According to r2SCAN, AsNa3Se3 (P2_13, no. 198) has a density of 3.59 g/cm³, an energy above competing phases of -39 meV/atom and a cohesive energy of 2.91 eV/atom.